Calculated properties

## PbSr₅Te₆ (P-31m)
PBEsol results
theoretical minimum direct band gap: 2.255 eV

## ZrP2O6F2 (P-3m1)
DSH results
theoretical minimum direct band gap: 8.378 eV